TaSiO4 (P321, No. 150) by r2SCAN → E_f -2.91 eV atom⁻¹
Cu2RuO6 (P-1, No. 2) by r2SCAN → max. atomic moment 0.39 Bohr magnetons, spontaneous magnetization 0.00 T
ScPdAuGa (F-43m, No. 216), (110) facet by r2SCAN → surface energy 1.14 J/m²
SrTa2H7 (Fd-3m) by r2SCAN → E_f -0.35 eV atom⁻¹